At the r2SCAN level, LaRhIrSnP [P4/nmm] shows a P 3p partial density of states at the Fermi level per eV per P atom of 0.24.

At the r2SCAN level, TaNiIrPt [I-4m2] shows a Ta 5d partial density of states at the Fermi level per eV per Ta atom of 0.46, a Ni 3d partial density of states at the Fermi level per eV per Ni atom of 0.95, an Ir 5d partial density of states at the Fermi level per eV per Ir atom of 0.54 and a Pt 5d partial density of states at the Fermi level per eV per Pt atom of 0.29.